SiHF3 adsorbed on the Ir (111) facet
functional: rev-vdW-DF2
d_max(F-Si) within the adsorbate: 1.59 Å
intra-adsorbate Si–H bond length: 1.47 Å

SiF4 adsorbed on Mo/Si-terminated tetragonal MoSi2(110)
functional: rev-vdW-DF2
d_max(F-Si) within the adsorbate: 1.59 Å